Computed values

r2SCAN+rVV10 shifted to the HSE06 gap gives C₆H₄CoN₄O₂ (P2₁2₁2₁, no. 19) a photon energy hν at the 1 per micron onset of direct absorption of 3.80 eV, a theoretical blueshift of the absorption onset from the bandgap of 0.02 eV, a photon energy hν at the 10 per micron onset of direct absorption of 4.67 eV, a coefficient of direct absorption for 589 nm light of 0.00 per μm and an ideal PCE at 0.5 μm absorber thickness (direct transitions only) of 0.2 %.
r2SCAN shifted to the HSE06 gap gives InZnNaF₄ (P2₁/m, no. 11) a photon energy hν at the 1 per micron onset of direct absorption of 4.59 eV, a theoretical blueshift of the absorption onset from the bandgap of 0.21 eV, a photon energy hν at the 10 per micron onset of direct absorption of 4.93 eV, a coefficient of direct absorption for 589 nm light of 0.00 per μm and an ideal PCE at 0.5 μm absorber thickness (direct transitions only) of 0.0 %.
r2SCAN shifted to the HSE06 gap gives NpNa₂K₃O₆ (C2/m, no. 12) a photon energy hν at the 1 per micron onset of direct absorption of 3.39 eV, a theoretical blueshift of the absorption onset from the bandgap of 0.09 eV, a photon energy hν at the 10 per micron onset of direct absorption of 4.42 eV, a coefficient of direct absorption for 589 nm light of 0.00 per μm and an ideal PCE at 0.5 μm absorber thickness (direct transitions only) of 1.0 %.
r2SCAN shifted to the HSE06 gap gives Pa₂CaBa₃O₉ (P-3m1, no. 164) a photon energy hν at the 1 per micron onset of direct absorption of 5.83 eV, a theoretical blueshift of the absorption onset from the bandgap of 0.60 eV, a photon energy hν at the 10 per micron onset of direct absorption of 6.24 eV, a coefficient of direct absorption for 589 nm light of 0.00 per μm and an ideal PCE at 0.5 μm absorber thickness (direct transitions only) of 0.0 %.
r2SCAN+rVV10 shifted to the HSE06 gap predicts that K3Pr2PmSe6 (C2/m) (remark: 4f levels left out) has a photon energy hν at the 1 per micron onset of direct absorption of 3.21 eV, a theoretical blueshift of the absorption onset from the bandgap of 0.58 eV, a photon energy hν at the 10 per micron onset of direct absorption of 3.33 eV, a coefficient of direct absorption for 589 nm light of 0.00 per μm and an ideal PCE at 0.5 μm absorber thickness (direct transitions only) of 2.2 %.
r2SCAN shifted to the HSE06 gap predicts that kasolite (PbUSiO₆·H₂O) has a photon energy hν at the 1 per micron onset of direct absorption of 3.77 eV, a theoretical blueshift of the absorption onset from the bandgap of 0.19 eV, a photon energy hν at the 10 per micron onset of direct absorption of 4.33 eV, a coefficient of direct absorption for 589 nm light of 0.00 per μm and an ideal PCE at 0.5 μm absorber thickness (direct transitions only) of 0.4 %.
r2SCAN shifted to the HSE06 gap predicts that CsK2FeH6 (I4/mmm) has a photon energy hν at the 1 per micron onset of direct absorption of 4.34 eV, a theoretical blueshift of the absorption onset from the bandgap of 1.26 eV, a photon energy hν at the 10 per micron onset of direct absorption of 5.16 eV, a coefficient of direct absorption for 589 nm light of 0.00 per μm and an ideal PCE at 0.5 μm absorber thickness (direct transitions only) of 0.1 %.
r2SCAN+rVV10 shifted to the HSE06 gap predicts that Cs3TaS4 (Pnma) has a photon energy hν at the 1 per micron onset of direct absorption of 4.02 eV, a theoretical blueshift of the absorption onset from the bandgap of 0.09 eV, a photon energy hν at the 10 per micron onset of direct absorption of 4.16 eV, a coefficient of direct absorption for 589 nm light of 0.00 per μm and an ideal PCE at 0.5 μm absorber thickness (direct transitions only) of 0.0 %.
r2SCAN+rVV10 shifted to the HSE06 gap gives C₁₃H₁₄O₂S₂ (P-1, no. 2) a photon energy hν at the 1 per micron onset of direct absorption of 3.41 eV, a theoretical blueshift of the absorption onset from the bandgap of 0.09 eV, a photon energy hν at the 10 per micron onset of direct absorption of 3.47 eV, a coefficient of direct absorption for 589 nm light of 0.00 per μm and an ideal PCE at 0.5 μm absorber thickness (direct transitions only) of 1.7 %.
r2SCAN shifted to the HSE06 gap gives KLiZnP2O7 (Pmc21) a photon energy hν at the 1 per micron onset of direct absorption of 7.24 eV, a theoretical blueshift of the absorption onset from the bandgap of 0.90 eV, a photon energy hν at the 10 per micron onset of direct absorption of 7.93 eV, a coefficient of direct absorption for 589 nm light of 0.00 per μm and an ideal PCE at 0.5 μm absorber thickness (direct transitions only) of 0.0 %.
r2SCAN shifted to the HSE06 gap gives HfYF₇ (P2₁, no. 4) a photon energy hν at the 1 per micron onset of direct absorption of 9.54 eV, a theoretical blueshift of the absorption onset from the bandgap of 0.36 eV, a photon energy hν at the 10 per micron onset of direct absorption of 9.67 eV, a coefficient of direct absorption for 589 nm light of 0.00 per μm and an ideal PCE at 0.5 μm absorber thickness (direct transitions only) of 0.0 %.
r2SCAN+rVV10 shifted to the HSE06 gap gives C₂H₆Cd (P2₁/c, no. 14) a photon energy hν at the 1 per micron onset of direct absorption of 4.90 eV, a theoretical blueshift of the absorption onset from the bandgap of 0.13 eV, a photon energy hν at the 10 per micron onset of direct absorption of 5.07 eV, a coefficient of direct absorption for 589 nm light of 0.00 per μm and an ideal PCE at 0.5 μm absorber thickness (direct transitions only) of 0.0 %.